* Hf3Zr2N5 [I4/mmm], B substituting for N (next to 1 Hf and 5 Zr), 1 in 25: r²SCAN substitution energy 2.2 eV
* Cd2 Cl6 Mg1 [No. 12], freestanding sheet, 3L: r2SCAN+D3(BJ) hole conductivity effective mass (directional harmonic mean) 2.862 m_e
* Al1 Rh2 Ti1(1 0 0) [No. 139], 6.2 Å thick layer: PBEsol work function 4.5 eV
* CsPbF3 [R3c], neutral Pb vacancy, 30-atom cell: HSE06 calculated widest band gap in the vicinity of the Fermi level 3.197 eV, calculated highest occupied to lowest unoccupied eigenvalue gap 1.554 eV
* NpI3 [Cmcm]: r2SCAN+D3(BJ) largest single-site spin moment (m$_{max}$) 3.865 μ_B
* Nb2 Pt2 S4 Se3 Te1 [No. 1]: PET-OMAD-S (machine-learned potential) (remark: doubtful: it includes the strain energy of another functional's geometry) ΔH$_{f}$ -0.6 eV per atom
* Ag1 Cu2 Mn1 Se4 [No. 121], substitutional platinum impurity at the manganese site, 1/4 substitution: PBEsol+DMFT long-time d-shell moment in the paramagnet (maximum over sites) 3.867 μ_B, maximum instantaneous local moment of a d shell 4.013 μ_B
* ZrIrCoZn [F-43m], (110) surface, 8.7 Å film: MACE-MPA-0 (machine-learned potential) E$_{surf}$ 1.7 J m⁻²